A neutral Ac vacancy in Na2AcYS4 (P2/m) (32-atom cell, from the pure elements) was studied in r²SCAN+D3(BJ), where its ΔEf equals 10.47 eV.
Within PET-MAD-S 1.6 (machine-learned potential), a neutral W vacancy in Rb2WClBr5 (I4mm) (36-atom cell, from the pure elements) is found to have a ΔEf of 2.10 eV.
A neutral Se vacancy (site 7 of 8) in a sheet of Mo5Se8Te2 (30-atom cell, from the pure elements) was studied in r2SCAN meta-GGA, where its ΔEf equals 2.92 eV.
A neutral H interstitial defect in cubic KCuF3 (potassium copper fluoride) (Pm-3m) (40-atom supercell, referenced to the pure elements) was studied in DFT (PBEsol), where its ΔEf equals 2.09 eV.
Within r2SCAN meta-GGA, a neutral Ni vacancy (site 2 of 3) in tetragonal CoNi3CuAl5 intermetallic (P4mm) (40-atom supercell, referenced to the pure elements) is found to have a ΔEf of 1.16 eV.
Within DFT (PBEsol), a neutral Ge vacancy (site 10 of 10) in triclinic Ge10Si5C (P1) (32-atom supercell, referenced to the pure elements) (remark: doubtful: it relaxed to a cell whose proportions differ from the given one's by over 8%) is found to have a ΔEf of 2.23 eV.
Within r2SCAN meta-GGA, a neutral Sn-on-S antisite defect (3-fold site) in a sheet of Sn2S3 (tin sulfide) (30-atom simulation cell, S-rich chemical potentials) is found to have a ΔEf of 3.54 eV.
Within r2SCAN meta-GGA, a neutral Ta vacancy in trigonal TaSi2 (tantalum silicide) (P3_212) (27-atom simulation cell, Ta-rich chemical potentials) is found to have a ΔEf of 3.68 eV.
A neutral Au vacancy in cubic Li2AuGe (lithium gold germanide) (F-43m) (32-atom supercell, referenced to the pure elements) was studied in r²SCAN+rVV10 (remark: doubtful: it includes the strain energy of another functional's geometry), where its ΔEf equals 1.88 eV.
Within r2SCAN meta-GGA, a neutral Ge-on-Te antisite defect (site 1 of 5) in trigonal Sn4Ge2STe5 (P3m1) (36-atom supercell, referenced to the pure elements) (remark: doubtful: the cells may differ in a second way, such as a distortion that only some of them made, so their differences needn't come from the stated change) is found to have a ΔEf of 1.14 eV.
Within DFT (PBEsol), a neutral Y-on-Tl antisite defect (site 1 of 2) in monoclinic AcYTl2Se4 (actinium yttrium thallium selenide) (P2/m) (32-atom supercell, referenced to the pure elements) is found to have a ΔEf of -1.15 eV.
Within r²SCAN+rVV10, a neutral Al vacancy in orthorhombic Ga5Al2As7 (gallium aluminum arsenide) (Imm2) (28-atom supercell, referenced to the pure elements) is found to have a ΔEf of 4.13 eV.
A neutral Ge vacancy (next to 3 Hf and 6 Pt) in trigonal HfPtGe (hafnium platinum germanide) (P31m) (27-atom supercell, referenced to the pure elements) was studied in HSE06 hybrid DFT (remark: doubtful: it includes the strain energy of another functional's geometry), where its ΔEf equals 0.88 eV.
Within GFN1-xTB (tight binding), a neutral native Rh interstitial in hcp Rh (P6_3/mmc) (36-atom supercell, referenced to the pure elements) (remark: doubtful: it includes the strain energy of another functional's geometry) is found to have a ΔEf of 6.83 eV.
A neutral native C interstitial in cubic Si8C7Ge (F-43m) (64-atom supercell, referenced to the pure elements) was studied in mBEEF (remark: doubtful: it includes the strain energy of another functional's geometry), where its ΔEf equals 3.94 eV.
Within SevenNet-0 (machine-learned potential), a neutral Fe vacancy (next to 6 Fe, 3 Nb and 3 Y) in trigonal YNb3Fe8 intermetallic (P3m1) (36-atom supercell, referenced to the pure elements) is found to have a ΔEf of 0.63 eV.
A neutral In vacancy (site 1 of 2) in trigonal In2Ga6N7As (P3m1) (48-atom supercell, referenced to the pure elements) was studied in N12 (remark: doubtful: it includes the strain energy of another functional's geometry), where its ΔEf equals 4.57 eV.
Within r²SCAN+SOC, a neutral Ga vacancy (4-fold site) in orthorhombic Sr2Zn4Ga3Ge (strontium zinc gallium germanide) (C222) (30-atom supercell, referenced to the pure elements) (remark: doubtful: it includes the strain energy of another functional's geometry) is found to have a ΔEf of 0.57 eV.
Within DFT (PBEsol), a neutral Hf vacancy in HfSiC2 (P-4m2) (32-atom cell, from the pure elements) is found to have a ΔEf of 3.43 eV.
Within SOGGA, a neutral C interstitial defect in tetragonal Y8Ge5Te (I-4) (28-atom supercell, referenced to the pure elements) (remark: doubtful: it includes the strain energy of another functional's geometry) is found to have a ΔEf of 0.93 eV.
Within SevenNet-l3i5 (machine-learned potential), a neutral Si vacancy in tetragonal TaNb2Si2 (tantalum niobium silicide) (P4/mbm) (30-atom supercell, referenced to the pure elements) is found to have a ΔEf of 2.35 eV.
Within MACE-MPA-0 (machine-learned potential), a neutral B vacancy in tetragonal AlBN2 (P-4m2) (32-atom supercell, referenced to the pure elements) (remark: doubtful: the cell, or its vacuum, may be too small for this result) is found to have a ΔEf of 5.41 eV.
A neutral Hf vacancy (site 3 of 4) in Hf4SnSe9Te (Cm) (30-atom cell, from the pure elements) was studied in rVV10 (remark: doubtful: the cell, or its vacuum, may be too small for this result), where its ΔEf equals 5.45 eV.
A neutral Ge interstitial in Sn3Ge3Si4 (Cm) (30-atom cell, from the pure elements) was studied in r2SCAN meta-GGA, where its ΔEf equals 3.54 eV.